Calculated properties

PBE0-D3(BJ) run on gaseous LaCp3(SMe2) finished: shortest center-to-ligand La-C distance = 2.811 Å, longest La-C bond length, centre to ligand = 2.856 Å, coordination bond length La-S, central atom to ligand = 3.067 Å, IAO charge on the central La = 1.01 e, Bader partial charge on the La centre = 1.86 e
PBE0-D3(BJ) run on gaseous La(vinyl)3 finished: shortest center-to-ligand La-C distance = 2.436 Å, longest La-C bond length, centre to ligand = 2.447 Å, IAO charge on the central La = 1.07 e, Bader partial charge on the La centre = 1.92 e